Computed values

CH3N(CH3)CH2CHCH2 on (010)-oriented NiSi with a mixed Ni/Si terminating layer (crystal axes chosen so that b < a < c) | rev-vdW-DF2 | minimum adsorbate–surface C–Si distance 1.95 Å | minimum adsorbate–surface N–Si distance 2.09 Å | length of the longest C-C bond within the adsorbed species 1.55 Å | maximum C–N bond distance in the adsorbate 1.51 Å